BaIn2 (Imma), r2SCAN structure, axes a < b < c | LAK | resistivity–mean free path product for transport along a, constant-λ approximation 47.6 ×10⁻¹⁶ Ω m² | ρλ along the b axis at constant λ 99.2 ×10⁻¹⁶ Ω m² | resistivity–mean free path product for transport along c, constant-λ approximation 76.5 ×10⁻¹⁶ Ω m² | ρ·λ (constant-MFP model, with ρ taken as 3/Tr σ) 68.0 ×10⁻¹⁶ Ω m²
self-trapped-hole peroxide state (q = +2) in low-density amorphous InGaZnO4 (ρ = 5.24 g/cm³) | HISS (remark: a learned potential made the glass; not checked against measurements, and a related check on crystals missed) | inter-site SD of the +2/0 charge transition level (CTL) for sites at the top of the VB 0.22 eV | standard deviation among valence-band-edge sites of the +2/0 charge-state transition level referenced to the valence band maximum 0.18 eV
Rh3Te8 (R-3, rhombohedral), cell and coordinates from the r²SCAN meta-GGA | r²SCAN (remark: without dispersion, so weakly bound layers or chains may lie too far apart) | specific Sharvin conductance, (0001) plane 0.102 ×10¹⁵ S/m² | specific Sharvin conductance, (10-10) plane 0.228 ×10¹⁵ S/m² | specific Sharvin conductance, (11-20) plane 0.226 ×10¹⁵ S/m² | specific Sharvin conductance, (10-11) plane 0.197 ×10¹⁵ S/m²
diamond cubic Si (Fd-3m), interstitial H, in the lowest form on its migration path | r²SCAN (remark: this method missed its lab check) | charge-state -1 relaxation volume, Fermi level pinned to the valence band edge 0.4 Å^3 | V_rel (q = -1, EF = CBM) 3.2 Å^3